Calculated properties

surface-hydroxylated m-HfO₂(1̄11) (2.3 OH_t and 2.3 OH_br per nm²), surface Hf atom (bonded to 6 O, and to I of the adsorbate; 1.8 Å below the adsorbate-free surface's top heavy atom; one of 2 alike) beside intact adsorbed SiI4, at a coverage of 0.76/nm²; r²SCAN+rVV10 (remark: partly dissociated, with a bond stretched by over 18%; at best metastable, as a reacted form is lower); smallest bonded Hf–O distance: 2.02 Å; longest Hf–O bond length: 2.25 Å; Hf–I bond length to the adsorbate: 3.23 Å
alpha-cristobalite SiO₂ (101) surface carrying 4.9 × 10¹⁴ single silanols/cm², band of the antisymmetric C-H stretch of CH3 bonded to N (the lower in wavenumber of 2 such; 7 modes per cell) at the reacting site before the step O-Mo(NMe2)3* → O-MoH(NMe2)2* + MeN=CH2 (earlier: Mo(NMe2)4 binds at O-H and loses NMe2 as HNMe2), supercell cross-section 1.6 nm²; rev-vdW-DF2; average length of the bonds undergoing the stretching vibration: 1.108 Å